monoclinic ordered Hf$_{0.5}$Zr$_{0.5}$O$_2$ (P2$_1$/c) / GGA-PBEsol / energy relative to the Pmmn phase: 29.52 meV per atom
Ta2O5 (Cmmm) / WC / energy relative to the Pmmn phase: 0.18 meV per atom
CoSi (Pnma) / MACE-MPA-0 (machine-learned potential) / energy relative to the Pmmn phase: -100.7 meV per atom
spinel MgCo$_2$O$_4$, started as I41/amd / WC (remark: doubtful: it includes the strain energy of another functional's geometry) / energy relative to the Pmmn phase: -47.81 meV per atom
cubic NiSi (F$\bar{4}$3m) / PW91 (remark: doubtful: it includes the strain energy of another functional's geometry) / energy relative to the Pmmn phase: 634.0 meV per atom
MgZnO2 (P3m1) / GGA-PBE / energy relative to the Pmmn phase: -39.38 meV per atom